First-principles data

| formula | case | functional | remark | surface deformation energy [eV] | distortion energy of the adsorbate, E_dist,ads [eV] | interaction energy of the strained adsorbate and surface in the distortion/interaction analysis [eV] | non-local van der Waals contribution to the adsorption energy [eV] |
|---|---|---|---|---|---|---|---|
| AlMe2Cl adsorbed on amorphous SiO2 with 4.1 OH per nm² | molecularly adsorbed at 0.69 per nm² | r2SCAN+rVV10 | one small patch, and a learned potential made the glass; the surface is metastable, as it has a lower form | 0.25 | 0.36 | -2.18 | -0.23 |